Within r2SCAN+rVV10, NiPt2Ag2 [R-3m] (remark: the magnetic order is undecided) is found to have a total magnetic moment per atom of 0.00 μB/atom.

Within DFT (r2SCAN), TiMoC2 [P-6m2] is found to have a total magnetic moment per atom of 0.00 μB/atom.

BeCo2Al6O12 [P-3m1] was studied in r2SCAN+U, where its total magnetic moment per atom equals 0.00 μB/atom.

Within DFT (r2SCAN), MgBeC [#129] is found to have a total magnetic moment per atom of 0.00 μB/atom.